Ba3CaMg [Cmcm], (001) surface, 6.2 Å film | PBEsol | E_vac − EF: 2.48 eV
Ba2LaRh intermetallic [No. 129], (100)-oriented surface, 8.2 Å film | r2SCAN+rVV10 | E_vac − EF: 2.42 eV
Sr4Ca3 intermetallic, thin (110)-oriented layer, about 10 Å thick ({110} on the underlying cubic axes), with Sc for the outermost Ca | vdW-DF-cx | E_vac − EF: 1.26 eV
Y2HfRh2 intermetallic [No. 127], (100)-oriented surface, 10.4 Å film | v2-sregTM | E_vac − EF: 3.37 eV
tantalum dihydride [No. 225], (111)-oriented surface, 5.2 Å film | r2SCAN+SOC | E_vac − EF: 4.25 eV
NbW4S8Se2 [No. 8], two-dimensional crystal, 1 layer | SG4 | E_vac − EF: 5.49 eV
Co2NiAg intermetallic [No. 99], (110)-oriented surface, 5.5 Å film | GAM | E_vac − EF: 4.40 eV
CoCu2Al4 intermetallic [No. 166], (11-20)-oriented surface, 4.1 Å film | r2SCAN+rVV10 | E_vac − EF: 4.45 eV
Ni2Ga2Al intermetallic, thin (11-20)-oriented layer, about 8 Å thick (on the ordered crystal's own axes) | HSE06 | E_vac − EF: 4.77 eV
La2AsSb [No. 123], (110)-oriented surface, 12.6 Å film | PBEsol | E_vac − EF: 3.92 eV
Y2TeS [No. 160], (11-20)-oriented surface, 9.9 Å film | PBEsol | E_vac − EF: 3.22 eV
MoPd7 intermetallic [No. 139], (100)-oriented surface, 3.9 Å film | PBEsol | E_vac − EF: 5.04 eV